formula  space group  method  result  expt.
F4MgMn  No. 15  HSE  electronic part of the relative permittivity (εel) 2.15; refr. index 1.47; optical anisotropy Δn 0.022; below-bandgap Fresnel reflectance 0.036; electronic polarizability volume 4.54 Å³ per formula unit  F4MgMn (phase not stated): refractive index = 1.42 (at 589 nm, middle principal value)
alpha-CrF4  No. 136  HSE  electronic part of the relative permittivity (εel) 2.58; refr. index 1.61; optical anisotropy Δn 0.008; below-bandgap Fresnel reflectance 0.054; electronic polarizability volume 4.90 Å³ per formula unit  -
Cs2MnO7P2  No. 62  HSE  electronic part of the relative permittivity (εel) 2.43; refr. index 1.56; optical anisotropy Δn 0.015; below-bandgap Fresnel reflectance 0.048; electronic polarizability volume 16.9 Å³ per formula unit  -
CaMgO6Ti2  No. 146  HSE  electronic part of the relative permittivity (εel) 4.13; refr. index 2.03; optical anisotropy Δn 0.227; below-bandgap Fresnel reflectance 0.116; electronic polarizability volume 13.5 Å³ per formula unit  -
Tl2Mn(H2P2O7)2·2H2O  P-1  r²SCAN+U and HSE06  electronic part of the relative permittivity (εel) 2.55; ionic permittivity 5.63; refr. index 1.60; optical anisotropy Δn 0.039; below-bandgap Fresnel reflectance 0.053; electronic polarizability volume 30.9 Å³ per formula unit  -
HfO4Zr  No. 4  HSE  electronic part of the relative permittivity (εel) 4.56; refr. index 2.14; optical anisotropy Δn 0.052; below-bandgap Fresnel reflectance 0.131; electronic polarizability volume 8.75 Å³ per formula unit  -
MgPtTeO6  P-31c  r²SCAN  electronic part of the relative permittivity (εel) 4.57; ionic permittivity 4.94; refr. index 2.14; optical anisotropy Δn 0.436; below-bandgap Fresnel reflectance 0.131; electronic polarizability volume 13.2 Å³ per formula unit  -
TeF4  P212121  r²SCAN and r²SCAN+rVV10  electronic part of the relative permittivity (εel) 2.70; ionic permittivity 8.09; refr. index 1.64; optical anisotropy Δn 0.126; below-bandgap Fresnel reflectance 0.059; electronic polarizability volume 6.11 Å³ per formula unit  -